DFT results

optB88-vdW run on ZrHfSe2Te2 (space group Pm, #6), 2D form, 2 layers finished: electronic density of states near the Fermi level (within about 0.2 eV) = 0.143 states/eV per atom
r²SCAN run on BiSn (1 0 0) (space group I-4m2, #119), 12.4 Å film finished: electronic density of states near the Fermi level (within about 0.2 eV) = 0.476 states/eV per atom